Computed values

crystal & symmetry & method & remark & result \\
\hline
P63mc CdS(10-10) on F-43m GaAs(111)A, fit 2 & - & r²SCAN+rVV10 & - & work of separation 0.884 J/m²; shortest distance across 2.35 Å; interface dipole 0.862 eV \\
HfS2/W0.25Mo0.75S2 bilayer & - & r²SCAN+rVV10 with HSE06 band edges & this method failed a lab check: barrier for holes & hole barrier from the lower sheet into the upper 0.703 eV \\
ZrRu(100) on an InGaAs2(100) [zincblende (110)] substrate, lattice match 4 & - & r²SCAN+rVV10 with HSE06 band edges & this method failed a lab check: a barrier's change between two metals on one substrate & electron barrier 0.0569 eV; hole barrier 0.502 eV \\
Cr(110)/As2Te3(001) interface & - & r²SCAN+rVV10 & this method failed a lab check: work of separation & work of separation 2.39 J/m² \\
CoAl(110) on a monoclinic Al2O3(100) substrate & - & r²SCAN+rVV10 with HSE06 band edges & this method failed a lab check: a barrier's change between two metals on one substrate & electron barrier 2.75 eV; hole barrier 3.89 eV \\
R-3c AlF3(01-12) on Fm-3m RbBr(100) & - & r²SCAN+rVV10 & - & work of separation 0.340 J/m²; shortest distance across 2.58 Å; interface dipole 1.45 eV \\
RbBr(100)/Ge2As2Te5(0001) interface & - & r²SCAN+rVV10 & - & work of separation 0.221 J/m²; shortest distance across 3.85 Å; interface dipole -0.373 eV \\
Fm-3m NdSe(100) on Fm-3m ScS(100) & - & r²SCAN+rVV10 & - & work of separation 0.646 J/m²; shortest distance across 2.89 Å; contact potential 0.0444 eV \\
CaCl2(110)/Si(100) interface & - & r²SCAN+rVV10 & - & shortest distance across 2.30 Å; interface dipole -0.233 eV \\
Cu2GeTe3(010) on a SrO2(001) substrate & - & r²SCAN+rVV10 with HSE06 band edges & this method failed a lab check: a barrier's change between two metals on one substrate & electron barrier 3.07 eV; hole barrier 1.64 eV \\
Na(110)/ScB2(10-11) interface & - & r²SCAN+rVV10 & - & work of separation 1.15 J/m²; shortest distance across 2.74 Å; contact potential -0.924 eV \\
Fm-3m YP(100) on P21/c SrBiO3(010) & - & r²SCAN+rVV10 & - & shortest distance across 1.72 Å; interface dipole -0.0111 eV \\
K on a GaSb(100) substrate & - & r²SCAN with HSE06 band edges & this method failed a lab check: a barrier's change between two contacts on one III–V crystal; this method failed a lab check: a barrier's change between two nitrides or other such compounds on Si or Ge & electron barrier -0.00264 eV; hole barrier 0.540 eV \\
Pd3AcLi2 & No. 191 & r²SCAN, harmonic & - & lowest optical phonon at Γ (negative if imaginary) by r2SCAN 28 cm⁻¹; highest phonon at Γ without the LO shift by r2SCAN 446 cm⁻¹; lowest phonon among the waves that double the cell (negative if imaginary) by r2SCAN 16 cm⁻¹; most imaginary phonon (negative, or 0 if there is none) by r2SCAN 0 cm⁻¹; top of the phonon spectrum by r2SCAN 454 cm⁻¹; mean phonon frequency by r2SCAN 191 cm⁻¹ \\
Co2Sn3S3 & R-3 & r2SCAN & - & net moment 0.0 μB/atom \\
PtSe2/MoSe2 bilayer & - & HSE06 with r²SCAN's spin-orbit shift & - & calculated lower sheet's gap 1.79 eV; calculated upper sheet's gap 1.74 eV \\
V(111)/Ti5Si3(0001) interface, lattice match 2 & - & r²SCAN+rVV10 & - & work of separation 4.87 J/m²; shortest distance across 2.43 Å; contact potential -0.501 eV \\
WN(0001) on a ferroelectric orthorhombic ZrO2(210) substrate & - & r²SCAN+rVV10 with HSE06 band edges & this method failed a lab check: a barrier's change between two metals on one substrate & electron barrier 1.71 eV; hole barrier 3.79 eV \\
SrIn2P2(0001)/AgBr(100) interface, lattice match 3 & - & r²SCAN+rVV10 & - & work of separation 0.999 J/m²; shortest distance across 2.61 Å; interface dipole 0.146 eV \\
Ir on an InAs(100) substrate & - & r2SCAN & - & interface energy 0.914 J/m² \\
TiSi2(021) (Cmcm) on a TlErS2(0001) substrate & - & r²SCAN+rVV10 with HSE06 band edges & this method failed a lab check: a barrier's change between two metals on one substrate; 4f levels left out & electron barrier 1.43 eV; hole barrier 0.378 eV \\
Ge/In0.125Al0.875P0.8125Sb0.1875 grown on GaAs(110) & - & HSE06 with spin–orbit coupling & this method failed a lab check: barrier for electrons & electron barrier from the first layer into the second -0.0663 eV \\
Cu(110)/cubic CdS(110) interface & - & r²SCAN+rVV10 & this method failed a lab check: work of separation & work of separation 1.42 J/m² \\
K(110) on a Cs2GeF6(110) substrate & - & r²SCAN+rVV10 with HSE06 band edges & this method failed a lab check: a barrier's change between two metals on one substrate & electron barrier 0.260 eV; hole barrier 8.53 eV \\
WN(10-10)/CdZnTe2(001) [zincblende (100)] interface & - & r²SCAN+rVV10 & this method failed a lab check: work of separation & work of separation 0.377 J/m² \\
BeZn4S5 & No. 119 & HSE06 & - & calculated least direct gap 3.76 eV \\
PdSb2(110)/UN2(110) interface & - & r²SCAN+rVV10 & - & shortest distance across 2.07 Å; interface dipole 1.07 eV \\
a-HfO2 covered by Sb3Al & - & r2SCAN & a learned potential made the glass & work function of the parted electrode 4.36 eV; unrelaxed work of separation 1.30 J/m² \\
P63mc GaN(10-10) on Pmn21 Cu2HgSiSe4(110) & - & r²SCAN+rVV10 with HSE06 band edges & - & valence offset (film less substrate) -0.948 eV; conduction offset (film less substrate) 1.21 eV \\
P4/mmm TiAl(101) on I4122 CdAs2(110) & - & r²SCAN+rVV10 & this method failed a lab check: work of separation & work of separation 1.96 J/m² \\
MoSe2(0001) with a LaBO3(100) overlayer, lattice match 2 & - & r²SCAN+rVV10 with HSE06 band edges & - & valence offset (film less substrate) -1.62 eV; conduction offset (film less substrate) 3.71 eV \\
Fm-3m BaS(100) on P3121 Te(10-10) & - & r²SCAN+rVV10 & - & work of separation 0.412 J/m²; shortest distance across 2.91 Å; interface dipole -1.07 eV \\